DFT results

Compound  Space group  Case  Functional  Remark  Result
FePtNi2  Pm  -  DFT-PBEsol  -  density of states within about 0.4 eV of the Fermi energy 1.079 states/eV per atom; spin polarization near EF -35.51 %; maximum site-projected spin moment 2.864 μB
Sc-Co-Al compound ScCo4Al8  Immm  Hg on the Al site (HgAl) (next to 5 Al, 4 Co and 1 Sc), 1 in 16  DFT-PBEsol  doubtful: it relaxed to a cell whose proportions differ from the given one's by over 8%  density of states within about 0.4 eV of the Fermi energy 0.701 states/eV per atom
Au-Al compound Au3Al2  Pnma  -  DFT-r2SCAN  -  density of states within about 0.4 eV of the Fermi energy 0.218 states/eV per atom
C15 Cr2Ti  -  Si on the Cr site (SiCr), 1 in 16  HSE12s  -  density of states within about 0.4 eV of the Fermi energy 0.595 states/eV per atom
Sc2Se (scandium selenide)  P-3m1  I on the Se site (ISe), 1 in 9  MN15-L  -  density of states within about 0.4 eV of the Fermi energy 1.024 states/eV per atom
Y2Ni3TiGe4 (yttrium nickel titanium germanide)  C222  Ga on the Ge site (GaGe) (site 1 of 3), 1 in 12  DFT-HSE06  -  density of states within about 0.4 eV of the Fermi energy 0.327 states/eV per atom
Sc2NiAl8  P4/mmm  -  HSE12  -  density of states within about 0.4 eV of the Fermi energy 0.248 states/eV per atom
FeSb3Te4Y8  R-3m  -  DFT-PBEsol  -  density of states within about 0.4 eV of the Fermi energy 0.556 states/eV per atom
CaCu4P2 (calcium copper phosphide)  R-3m  Si on the P site (SiP), 1 in 8  MS-PBEl  -  density of states within about 0.4 eV of the Fermi energy 0.222 states/eV per atom
NbVMo6  P4/mmm  Re substituting for Mo (site 2 of 3), 1 in 24  AM05  -  density of states within about 0.4 eV of the Fermi energy 0.536 states/eV per atom
Zr3AlN (zirconium aluminum nitride)  Cmcm  Hf on the Zr site (HfZr) (14-fold site), 16.7% Hf  rev-vdW-DF2  -  density of states within about 0.4 eV of the Fermi energy 0.604 states/eV per atom
Al4As3N  C2  -  DFT-PBEsol  -  density of states within about 0.4 eV of the Fermi energy 0.149 states/eV per atom
Nb-Cu-Sn compound Nb2CuSn  P4/mmm  neutral Sn vacancy (VSn), 32-atom cell  DFT-r2SCAN  -  density of states within about 0.4 eV of the Fermi energy 0.546 states/eV per atom
Zr5Pb3As (zirconium lead arsenide)  P6_3/mcm  Sb on the As site (SbAs), 1 in 4  DFT-HSE06  -  density of states within about 0.4 eV of the Fermi energy 0.395 states/eV per atom
HfZrNb2Sn2  Fmm2  -  DFT-PBEsol  -  density of states within about 0.4 eV of the Fermi energy 0.588 states/eV per atom; G_VRH 40.25 GPa; polycrystalline Young's modulus (Hill) 109.9 GPa; VRH Poisson's ratio 0.366; polycrystalline longitudinal elastic wave velocity vl 4.507 km/s; speed of sound (shear waves, polycrystal) 2.074 km/s
Ni-Cu-Zn-Al compound NiCuZnAl  P4mm  neutral Cu-on-Zn antisite (CuZn), 32-atom cell  WC  -  density of states within about 0.4 eV of the Fermi energy 0.357 states/eV per atom